Calculated properties

r²SCAN gives La$_{6}$FeIn$_{2}$ [P$\bar{6}$2m] an In 5s orbital occupancy per atom of 1.2, a centre of gravity of the occupied In 5s states with respect to the Fermi energy of -5.14 eV, an In 5p orbital occupancy per atom of 2.2 and a centre of gravity of the occupied In 5p states with respect to the Fermi energy of -1.03 eV.

r²SCAN+rVV10 gives C22H16Ag4N14O12 [P-1] a N 2p orbital occupancy per atom of 3.5, a centre of gravity of the occupied N 2p states with respect to the top of the valence band of -5.35 eV, a H 1s orbital occupancy per atom of 0.6 and a centre of gravity of the occupied H 1s states with respect to the top of the valence band of -7.00 eV.

r²SCAN gives Nb$_{6}$RuAl [Pm$\bar{3}$] a Nb 4d orbital occupancy per atom of 4.2, a centre of gravity of the occupied Nb 4d states with respect to the Fermi energy of -2.12 eV, a Ru 4d orbital occupancy per atom of 7.2, a centre of gravity of the occupied Ru 4d states with respect to the Fermi energy of -2.70 eV, an Al 3p orbital occupancy per atom of 2.2 and a centre of gravity of the occupied Al 3p states with respect to the Fermi energy of -2.74 eV.

r²SCAN predicts that Ba4Ru3PoO12 [C2/m] has a Ba 5p orbital occupancy per atom of 5.9, a centre of gravity of the occupied Ba 5p states with respect to the top of the valence band of -12.37 eV, a Ru 4d orbital occupancy per atom of 5.9, a centre of gravity of the occupied Ru 4d states with respect to the top of the valence band of -3.66 eV, a Po 6p orbital occupancy per atom of 1.5 and a centre of gravity of the occupied Po 6p states with respect to the top of the valence band of -6.36 eV.